formula	space group	theory	result
In12PtSc4	Im-3m	DFT-r2SCAN	elastic constant (C11) 120 GPa; elastic constant (C12) 48.1 GPa; elastic constant (C44) 27.4 GPa
C2CoN7Sr6	P21212	DFT-r2SCAN	elastic constant (C44) 21.4 GPa; elastic constant (C55) 24.9 GPa; elastic constant (C66) 31.2 GPa
Al4CoSi2Y2	I4/mmm	DFT-r2SCAN	elastic constant (C11) 215 GPa; elastic constant (C12) 51.3 GPa; elastic constant (C13) 41.0 GPa; elastic constant (C33) 221 GPa; elastic constant (C44) 66.9 GPa; elastic constant (C66) 78.2 GPa
Ca4InSn2	R-3m	DFT-r2SCAN	elastic constant (C11) 65.7 GPa; elastic constant (C12) 24.1 GPa; elastic constant (C13) 16.4 GPa; elastic constant (C33) 66.0 GPa; elastic constant (C44) 21.3 GPa; elastic constant (C14) -3.6 GPa